DFT results

* CaBi2Te4 (space group R-3m): r2SCAN+rVV10 shifted to the HSE06 gap long-wavelength limit of the optical refractive index n∞ 3.80, ion-clamped dielectric constant 14.4, optical constant n at 589 nm 5.04, Δn(λ → ∞) 0.209, refractive-index anisotropy at 589 nm 0.593, direct optical absorption onset E_onset at 1 μm⁻¹ 1.46 eV
* CaGa4Se7 (calcium gallium selenide) (space group Pmn2_1, #31): r2SCAN+rVV10 shifted to the HSE06 gap long-wavelength limit of the optical refractive index n∞ 2.48, ion-clamped dielectric constant 6.16, optical constant n at 589 nm 2.65, Δn(λ → ∞) 0.090, refractive-index anisotropy at 589 nm 0.107, Abbe coefficient 11
* C12H44N4O16P4 (space group P-1, #2): r2SCAN+rVV10 shifted to the HSE06 gap long-wavelength limit of the optical refractive index n∞ 1.55, ion-clamped dielectric constant 2.39, optical constant n at 589 nm 1.55, Δn(λ → ∞) 0.010, refractive-index anisotropy at 589 nm 0.010, Abbe coefficient 83
* Rb2CrSnF6 (rubidium chromium tin fluoride) (space group C2/m, #12): r2SCAN+U shifted to the HSE06 gap long-wavelength limit of the optical refractive index n∞ 1.63, ion-clamped dielectric constant 2.67, optical constant n at 589 nm 1.67, Δn(λ → ∞) 0.046, refractive-index anisotropy at 589 nm 0.060, Abbe coefficient 24
* Li2CeYTe4 (lithium cerium yttrium telluride) (space group P2/m, #10): r2SCAN+rVV10 shifted to the HSE06 gap long-wavelength limit of the optical refractive index n∞ 2.63, ion-clamped dielectric constant 6.91, optical constant n at 589 nm 2.87, Δn(λ → ∞) 0.096, refractive-index anisotropy at 589 nm 0.144, direct optical absorption onset E_onset at 1 μm⁻¹ 2.74 eV
* gallium sesquioxide (space group Ia-3, #206): r2SCAN shifted to the HSE06 gap long-wavelength limit of the optical refractive index n∞ 1.90, ion-clamped dielectric constant 3.63, optical constant n at 589 nm 1.93, Abbe coefficient 47, direct optical absorption onset E_onset at 1 μm⁻¹ 4.88 eV, computed absorption threshold measured from the band-gap energy 0.55 eV [experimental value: Ga2O3 (C2/m): electronic permittivity 3.7 (from n squared); Ga2O3 (β, C2/m): refractive index 1.9 (approximate, near infrared)]
* CsLiThTe3 (cesium lithium thorium telluride) (space group Cmcm, #63): r2SCAN+rVV10 shifted to the HSE06 gap long-wavelength limit of the optical refractive index n∞ 2.50, ion-clamped dielectric constant 6.27, optical constant n at 589 nm 2.82, Δn(λ → ∞) 0.209, refractive-index anisotropy at 589 nm 0.381, direct optical absorption onset E_onset at 1 μm⁻¹ 2.49 eV
* K5Na(S2O6)2Cl2 (space group P4/mnc, #128): r2SCAN shifted to the HSE06 gap long-wavelength limit of the optical refractive index n∞ 1.59, ion-clamped dielectric constant 2.51, optical constant n at 589 nm 1.60, Δn(λ → ∞) 0.000, refractive-index anisotropy at 589 nm 0.002, Abbe coefficient 58
* Cs2Na2CeSe4 (cesium sodium cerium selenide) (space group C2/m, #12): r2SCAN+rVV10 shifted to the HSE06 gap long-wavelength limit of the optical refractive index n∞ 2.23, ion-clamped dielectric constant 4.97, optical constant n at 589 nm 2.76, Δn(λ → ∞) 0.166, refractive-index anisotropy at 589 nm 0.681, direct optical absorption onset E_onset at 1 μm⁻¹ 2.08 eV
* Ba2MgRhO6 (barium magnesium rhodium oxide) (space group Fm-3m, #225): r2SCAN shifted to the HSE06 gap long-wavelength limit of the optical refractive index n∞ 2.90, ion-clamped dielectric constant 8.41, optical constant n at 589 nm 2.54, direct optical absorption onset E_onset at 1 μm⁻¹ 1.43 eV, computed absorption threshold measured from the band-gap energy 0.43 eV, direct optical absorption onset E_onset at 10 μm⁻¹ 1.65 eV
* Sr8Bi4H2O (space group I4/mmm, #139): r2SCAN shifted to the HSE06 gap with spin–orbit coupling long-wavelength limit of the optical refractive index n∞ 2.93, ion-clamped dielectric constant 8.57, optical constant n at 589 nm 3.62, Δn(λ → ∞) 0.080, refractive-index anisotropy at 589 nm 0.111, direct optical absorption onset E_onset at 1 μm⁻¹ 1.16 eV
* AcTeCl (space group P4/nmm, #129): r2SCAN+rVV10 shifted to the HSE06 gap long-wavelength limit of the optical refractive index n∞ 2.52, ion-clamped dielectric constant 6.34, optical constant n at 589 nm 2.72, Δn(λ → ∞) 0.134, refractive-index anisotropy at 589 nm 0.231, direct optical absorption onset E_onset at 1 μm⁻¹ 2.23 eV
* C7H9N (space group Fdd2, #43): r2SCAN+rVV10 shifted to the HSE06 gap long-wavelength limit of the optical refractive index n∞ 1.69, ion-clamped dielectric constant 2.87, optical constant n at 589 nm 1.73, Δn(λ → ∞) 0.265, refractive-index anisotropy at 589 nm 0.296, Abbe coefficient 28
* PbHfGe2O7 (space group C2, #5): r2SCAN shifted to the HSE06 gap long-wavelength limit of the optical refractive index n∞ 1.95, ion-clamped dielectric constant 3.79, optical constant n at 589 nm 1.99, Δn(λ → ∞) 0.064, refractive-index anisotropy at 589 nm 0.068, Abbe coefficient 34
* KPbInF6 (space group Imma): r2SCAN shifted to the HSE06 gap long-wavelength limit of the optical refractive index n∞ 1.55, ion-clamped dielectric constant 2.39, optical constant n at 589 nm 1.56, Δn(λ → ∞) 0.022, refractive-index anisotropy at 589 nm 0.024, Abbe coefficient 44
* NaTl3In2Br6 (space group C2/m): r2SCAN+rVV10 shifted to the HSE06 gap long-wavelength limit of the optical refractive index n∞ 2.24, ion-clamped dielectric constant 5.01, optical constant n at 589 nm 2.42, Δn(λ → ∞) 0.024, refractive-index anisotropy at 589 nm 0.014, direct optical absorption onset E_onset at 1 μm⁻¹ 2.49 eV